r²SCAN gives Au₅In₂Ge (P1) a states at the Fermi level per eV per atom of its element (Au 5d) of 0.086, a states at the Fermi level per eV per atom of its element (In 5s) of 0.13, a states at the Fermi level per eV per atom of its element (In 5p) of 0.32, a states at the Fermi level per eV per atom of its element (Ge 4s) of 0.061 and a states at the Fermi level per eV per atom of its element (Ge 4p) of 0.43. r²SCAN predicts that CuNiS₂ (Pmn2₁) has a states at the Fermi level per eV per atom of its element (Cu 3d) of 0.20, a states at the Fermi level per eV per atom of its element (Ni 3d) of 0.60 and a states at the Fermi level per eV per atom of its element (S 3p) of 0.28.